With HSE, we obtain for the La-H pair (La_Zr–H_i) in monoclinic zirconium oxide (space group #14) (charge -1, spin 1/2, about C1 symmetry, nucleus: Zr with 7 O at 2.04 to 2.26 Å, 3.34 Å from the atom with the most spin) (remark: not checked against measurements; this charge is never the stable one) a ⁹¹Zr nuclear quadrupole coupling constant (NQCC) of -26.4 MHz and a nuclear quadrupole coupling asymmetry η of 0.33.

With r2SCAN+rVV10, we obtain for the band of the symmetric Ru-Mo stretch of Mo bonded to two Cl and four Ru (mixed with the symmetric Mo-Cl stretch of Cl bonded to Mo and Ru; one mode per cell) at the reacting site after the step MoCl3* → MoCl2* + Cl* (earlier: MoCl5 dissociates at its bond to Cl, then the fragment gives Cl to the face) on adsorbate-free Ru(0001) (1.0 nm² cell) (remark: other bonds also changed, which the equation doesn't show; the product may have lower forms) a mean length of the bonds involved in the stretch of 2.321 Å, a Cartesian spring constant between the bonded atoms along the internuclear axis of 9.5 eV/Å² and a contribution of the assigned motion to the band of 45 %.

With B3LYP-D4/C-PCM, we obtain for the third transition state in the aqueous cleavage of the Si-Si bond of SiF3-SiH3 (a cluster model of silicon) by HF2⁻ with NH4⁺ (3 further explicit waters, etchant at 1 mol/L, its parts already together, associative path; at this point: Si-Si breaks and H transfer) a d(Si–Si) for the bond to the leaving group of 3.194 Å and an imaginary frequency magnitude of 125 1/cm.

With rev-vdW-DF2, we obtain for CuI* on Al/Cu-terminated η2-CuAl(001), Miller indices in the b < c < a setting (remark: this method missed its lab check) an adsorption energy E_ads (negative = bound) of -3.30 eV and an E_form (ref. Cu(s), HI(g), H2(g)) of -1.64 eV.

With rev-vdW-DF2 on r2SCAN+rVV10 geometries, we obtain for the reaction Si-O + HCl → Si-Cl + H-O of one molecule with one Si-O bond in glassy SiO_x at x = 1.5 (Si44O66 structural model) (at one 1.66 Å bond picked for a low transition state, with the attacked Si bonded to 3 O and 1 Si, and the leaving O to 2 Si at an angle of 121° to the bond) (remark: barely checked against measurements; the glass is a bond-switching model; probably about 0.2 eV too low, to judge by coupled cluster on molecules; a higher saddle may lie on the way) an energy of the transition state with respect to the separated reactants (free molecule and glass) of 0.57 eV and an activation energy relative to the molecule's lowest-energy state next to the bond of 0.59 eV.

With PBEsol on HSE06 geometries, we obtain for the La-W pair (La_Zr–W_Hf) in ordered Hf0.5Zr0.5O2 (space group #7) (polar orthorhombic phase, Hf and Zr in alternate (001) planes, charge -1, spin 1, about C1 symmetry, nucleus: Hf with 7 O at 2.05 to 2.24 Å, 3.5 Å from the atom with the most spin) a spin-up minus spin-down electron count in the atom's Voronoi cell of 0.006 electrons.

Calculations on diffusion of the pair of substitutional Zn and a vacancy on Al sites along the Σ5 (310)[001] symmetric tilt grain boundary in CsCl-type IrAl with GGA-PBEsol (remark: not checked against measurements) yield a segregation energy of the defect from the IrAl lattice interior (negative = trapped at the boundary) of 0.27 eV.

Calculations on a metal with a share of the trapped electrons at an O vacancy holding one H (charge -1; with two electrons trapped on metals) in a-In–Ga–Zn–O with cation ratio In:Ga:Zn = 2:3:1 with LAK ΔSCF on r2SCAN geometries (remark: not checked against measurements; a learned potential made the glass; without the cell's charged background, about 0.2 eV higher per unit of positive charge; some sites may ionize in a larger cell; some sites aren't minima in HSE06; some sites include a lasting rearrangement of the glass; most sites are probably less stable than at charge +1) yield a Ga 2p binding energy minus its mean value in the defect-free film (averaged over 24 Ga sites) of -0.60 eV, a minimum Ga 2p core-level shift (CLS) across 24 Ga sites, referenced to the mean Ga binding energy in the defect-free film of -1.01 eV, a XPS binding-energy shift of Ga 2p from the gallium average in the defect-free film (highest value among 24 sites where the probed atom is Ga) of 0.02 eV, an In 3d binding energy minus its mean value in the defect-free film (averaged over 26 In sites) of -0.44 eV, a minimum In 3d core-level shift (CLS) across 26 In sites, referenced to the mean In binding energy in the defect-free film of -0.75 eV and a XPS binding-energy shift of In 3d from the indium average in the defect-free film (highest value among 26 sites where the probed atom is In) of 0.22 eV.

With harmonic transition-state theory on optB88-vdW//rev-vdW-DF2, we obtain for the dissociation of adsorbed Si3H8 into adsorbed SiH3SiHSiH3 and H on the F-covered, Si-terminated Mo3Si(110) surface (14.8 F nm⁻²) (1.35 nm² cell) (remark: the same calculation in rev-vdW-DF2 missed its lab check on clean surfaces' barriers; the surface itself rearranges; the layer rearranges into a lower form than its reference; counts from the reactant's rearranged layer; may include a further rebuilding of the surface) a log10 of the reverse rate coefficient in s⁻¹ per surface site at 300 °C, for unit coverages of the reacting species of 4.1.

Calculations on a Li-on-Au substitution in purple gold (AuAl2) (space group #225) (rich limits set by the pure elements or spontaneous vacancies, ignoring other compounds) with r²SCAN (remark: not checked against measurements) yield a dissolution energy of Li from bulk Li (Au-rich) of 2.53 eV and a dissolution energy of Li from bulk Li (Al-rich) of 1.08 eV.

Calculations on the ligand transfer F* + TaCl5 → Cl* + TaFCl4, which hands Cl to a top La atom (originally bonded to 9 F) on LaF3 surface with (0001) orientation (1.33 nm² cell) with r2SCAN+rVV10 (remark: other bonds change too; the saddle may be that of another motion) yield a change in zero-point energy from the adsorbed state to the transition state of -0.01 eV and a ΔZPE of the transition state relative to the separated reactants of 0.02 eV.

Calculations on a Ge interstitial in niobium nitride (Nb4N3) (space group #139) with PBEsol on r2SCAN geometries (remark: not checked against measurements) yield a heat of solution of Ge from bulk germanium of 3.38 eV.